DFT results

At the rev-vdW-DF2//r2SCAN+rVV10 level, the reaction Hf(NMe2)4 → C8H23HfN4* + H* (by C-H scission; Hf(NMe2)4 = tetrakis(dimethylamido)hafnium) at a full inhibitor layer of methanesulfonic acid (bound by MeSO3H → CH3SO3* + ½ H2; 5.4 per nm²) on bare Cu(111) slab (1.48 nm² cell) (remark: not checked against measurements; an inhibitor lifts off the surface, over an unknown barrier; an unconfirmed saddle; includes a rearrangement of the surface; the inhibitors move aside, over an unknown barrier; the reference layer relaxed to a lower form) shows an apparent activation energy relative to the separated reactants of 0.36 eV and an energy barrier with respect to the adsorbed state of 0.90 eV.

At the optB88-vdW//r2SCAN+rVV10 level, the reaction O-[C5H13O2Si]* + HfCp2Me2 → O-Hf(C5H5)2Me* + [C5H13O2Si]Me (HfCp2Me2 = bis(cyclopentadienyl)dimethylhafnium) at a full inhibitor layer of trimethoxy(propyl)silane (bound by Si(nPr)(OMe)3 + H* → SiC5H13O2* + CH4O; 2.8 per nm²) on amorphous SiO2 with 4.1 OH per nm² (1.45 nm² cell) (remark: not checked against measurements; from a constrained structure, not a true saddle; one patch of a glass that a learned potential made; the slab has a lower form) shows an apparent activation energy relative to the separated reactants of 2.46 eV and an energy barrier with respect to the adsorbed state of 3.28 eV.

According to optB88-vdW//r2SCAN+rVV10, the reaction [C5HF6O2]* + MoCl5 → Cl* + [C5HF6O2]MoCl4 at a full inhibitor layer of hexafluoroacetylacetone (enol) (bound by Hhfac + NH2* → C5HO2F6* + NH3; 1.7 per nm²), less one molecule per cell, on a-Si3N4 with 4.3 NH2/nm² and 4.3 NH/nm² (1.16 nm² cell) (remark: not checked against measurements; a higher saddle may lie on the way; its edge-sharing tetrahedra may be unusually reactive; one patch of a glass that a learned potential made; other bonds change too; the slab has a lower form) has an apparent activation energy relative to the separated reactants of 0.73 eV and an energy barrier with respect to the adsorbed state of 2.06 eV.

At the optB88-vdW//r2SCAN+rVV10 level, the reaction [C2H3O2]* + Ru(chd)(CO)3 → [C2H3O2]Ru(chd)(CO)2* + CO (Ru(chd)(CO)3 = tricarbonyl(1,3-cyclohexadiene)ruthenium) at a full inhibitor layer of acetic acid (bound by AcOH → C2H3O2* + ½ H2; 7.6 per nm²) on bare Ru(0001) slab (1.57 nm² cell) (remark: not checked against measurements; an unconfirmed saddle) shows an apparent activation energy relative to the separated reactants of 1.70 eV and an energy barrier with respect to the adsorbed state of 2.29 eV.

At the rev-vdW-DF2//r2SCAN+rVV10 level, the reaction [C2H3O2]* + Mo(MeCp)(CO)2(NO) → [C2H3O2]Mo(MeCp)(CO)(NO)* + CO (Mo(MeCp)(CO)2(NO) = dicarbonyl(methylcyclopentadienyl)(nitrosyl)molybdenum) at a full inhibitor layer of acetic acid (bound by AcOH + OH* → C2H3O2* + H2O; 5.4 per nm²), less one molecule per cell, on OH-terminated amorphous Al2O3 (7.2 OH nm⁻²) (1.11 nm² cell) (remark: not checked against measurements; an unconfirmed saddle; one patch of a glass that a learned potential made; the reference layer relaxed to a lower form; the slab has a lower form) shows an apparent activation energy relative to the separated reactants of 1.11 eV and an energy barrier with respect to the adsorbed state of 1.88 eV.

According to ωB97M-V//r2SCAN+rVV10, the reaction HfCp(OMe)3 → Hf(C5H5)(OMe)2* + OMe* (with one of the surface's OH pulled off it and onto the Hf; HfCp(OMe)3 = (cyclopentadienyl)trimethoxohafnium) on m-ZrO2(-111) hydroxylated with 4.5 bridging OH nm⁻² (1.33 nm² cell) (remark: r2SCAN+rVV10 missed its lab check on barriers) has an apparent activation energy relative to the separated reactants of -2.54 eV.

According to optB88-vdW//r2SCAN+rVV10, the reaction Mo(cht)(CO)3 → Mo(cht)(CO)2* + CO* (Mo(cht)(CO)3 = tricarbonyl(cycloheptatriene)molybdenum) at a full inhibitor layer of 3-hexyne (bound by hexyne → C6H9* + ½ H2; 3.4 per nm²), less one molecule per cell, on bare W(110) slab (1.48 nm² cell) (remark: not checked against measurements; from a constrained structure, not a true saddle; the top may be a constrained point on the way into the layer) has an apparent activation energy relative to the separated reactants of -0.20 eV and a transition-state energy difference between the inhibited and uninhibited surfaces (inhibited − uninhibited, each at its best site) of 4.62 eV.

At the r2SCAN+rVV10 level, the reaction Si-H* + MoOCl4 → Si-(MoOCl4·H)* on H-passivated 4H-SiC(0001) with one H atom per top-layer Si (0.98 nm² cell) (remark: this method missed its lab check on barriers; on the hexagonally stacked one of this polytype's two terraces) shows an apparent activation energy relative to the separated reactants of 1.22 eV.

At the r2SCAN+rVV10 level, the reaction O-H* + Hf(OtBu)4 → O-Hf(OtBu)3* + tBuOH (Hf(OtBu)4 = tetrakis(tert-butoxo)hafnium) at a full inhibitor layer of trimethoxy(propyl)silane (bound by Si(nPr)(OMe)3 + H* → SiC5H13O2* + CH4O; 2.5 per nm²), less one molecule per cell, on OH-terminated amorphous HfO2 (6.7 OH nm⁻²) (1.19 nm² cell) (remark: not checked against measurements; from a constrained structure, not a true saddle; one patch of a glass that a learned potential made; the top may be a constrained point on the way into the layer) shows an apparent activation energy relative to the separated reactants of -0.01 eV and a transition-state energy difference between the inhibited and uninhibited surfaces (inhibited − uninhibited, each at its best site) of 2.07 eV.

According to rev-vdW-DF2//r2SCAN+rVV10, the reaction Mo(PhEt)2 → C16H19Mo* + H* (by C-H scission, on the surface's metal atoms; Mo(PhEt)2 = bis(ethylbenzene)molybdenum) at a full inhibitor layer of butylphosphonic acid (bound by BuPO3H2 → PC4H10O3* + ½ H2; 5.6 per nm²) on bare TiN(100) slab (1.78 nm² cell) (remark: not checked against measurements; a surface atom is drawn up, over an unknown barrier; from a constrained structure, not a true saddle; its electronic state is in doubt) has an apparent activation energy relative to the separated reactants of 8.32 eV, an energy barrier with respect to the adsorbed state of 8.78 eV and a transition-state energy difference between the inhibited and uninhibited surfaces (inhibited − uninhibited, each at its best site) of 8.13 eV.

According to r2SCAN+rVV10, the reaction Si-C + H2 → Si-H + H-C of one molecule with one Si-C bond in hydrogenated amorphous silicon carbide (SiC:H) with 42% H (modelled as Si40C44H60) (at one 1.88 Å bond picked as typical, with the attacked Si bonded to 4 C, and the leaving C to 2 H and 2 Si at angles of 107°, 108° and 111° to the bond) (remark: barely checked against measurements; the glass is a bond-switching model; other bonds change too; probably about 0.2 eV too low, to judge by coupled cluster on molecules) has a reaction barrier measured from the free molecule and the empty glass of 2.73 eV and an E_a (from the molecule's lowest state next to the bond) of 2.82 eV.

At the optB88-vdW//r2SCAN+rVV10 level, the reaction [CHO2]* + MoCl5 → Cl* + [CHO2]MoCl4* at a full inhibitor layer of HCOOH (bound by HCOOH → CHO2* + ½ H2; 7.2 per nm²) on bare Mo(110) slab (1.54 nm² cell) (remark: not checked against measurements; from a constrained structure, not a true saddle; the constraint may raise the top) shows an apparent activation energy relative to the separated reactants of -0.55 eV.

According to r2SCAN+rVV10, the reaction Si-CH3 + HF → Si-F + CH4 of one molecule with one Si-CH3 bond in organosilica glass (SiCOH) with Si:CH3 = 3:1 (model composition Si30C10O55H30) (at one 1.84 Å bond picked as typical, with the attacked Si bonded to 3 O and 1 C, and the leaving C to 3 H and 1 Si at angles of 111°, 111° and 111° to the bond) (remark: barely checked against measurements; the glass is a bond-switching model; probably about 0.2 eV too low, to judge by coupled cluster on molecules) has a reaction barrier measured from the free molecule and the empty glass of 1.36 eV and an E_a (from the molecule's lowest state next to the bond) of 1.91 eV.

At the rev-vdW-DF2 on r2SCAN+rVV10 geometries level, the reaction Si-H + HCl → Si-Cl + H2 of one molecule with one Si-H bond in hydrogenated amorphous SiCN with 39 atomic percent hydrogen (simulated as Si36N22C28H54) (at one 1.49 Å bond picked as typical, with the attacked Si bonded to 2 H and 2 C, and the leaving H to 1 Si) (remark: barely checked against measurements; the glass is a bond-switching model; probably about 0.2 eV too low, to judge by coupled cluster on molecules) shows a reaction barrier measured from the free molecule and the empty glass of 0.88 eV and an E_a (from the molecule's lowest state next to the bond) of 1.48 eV.